DFT results

When the hydrolysis of the Si–C bond of SiF₃-CH₃ (a low-k organosilicate cluster model) in aqueous solution (model with 4 extra explicit waters, reacting associatively in pure water) is calculated with LC-ωPBE-D3(BJ)/SMD//B3LYP-D4 (remark: this method missed its lab check; the change with temperature is unreliable), the lg(k/s⁻¹) per bond from Eyring theory in pure H2O at 80 °C is -11.0 and the lg(k/s⁻¹) per bond from Eyring theory in pure H2O at 160 °C is -8.4.

When the scission of the Si–Si bond in the Si native oxide model cluster SiH(OSiH₃)(SiH₃)-SiH₃ by aqueous HF₂⁻ (3 additional explicit water molecules, 1 M etchant, associative mechanism) is calculated with r2SCAN-D4/SMD//B3LYP-D4 (remark: this method missed its lab check; the change with temperature is unreliable; rough, as its top isn't a saddle), the decadic logarithm of the Eyring–Polanyi rate per bond in s⁻¹ at 80 °C with etchant at 1 mol dm⁻³ is -0.5.

We ran PBE0-D3(BJ)/SMD//B3LYP-D4 on the aqueous cleavage of the Si-Ge bond of Si(GeH3)2F-GeH3 (a cluster model of SiGe) by water (3 further explicit waters, in pure water, associative path) (remark: this method missed its lab check; the change with temperature is unreliable; ωB97M-V's barriers for Ge and SiGe are far above those from measured etch rates) and found that its lg(k/s⁻¹) per bond from Eyring theory in pure H2O at 80 °C is -0.8 and its lg(k/s⁻¹) per bond from Eyring theory in pure H2O at 160 °C is 0.2.

When the aqueous cleavage of the Si-H bond of SiH(GeH3)F-H (a cluster model of SiGe) by F⁻ (3 further explicit waters, etchant at 1 mol/L, associative path) is calculated with LC-ωPBE-D3(BJ)/SMD//B3LYP-D4 (remark: this method missed its lab check; the change with temperature is unreliable), the decadic logarithm of the Eyring–Polanyi rate per bond in s⁻¹ at 80 °C with etchant at 1 mol dm⁻³ is -3.5.